Crystal	Symmetry	Theory	Remark	Highest-frequency Γ mode without LO–TO splitting [cm^-1]
Zn<sub>3</sub>BeS<sub>4</sub>	P-43m, #215	PET-OMat-S (machine-learned potential)	without LO-TO splitting	482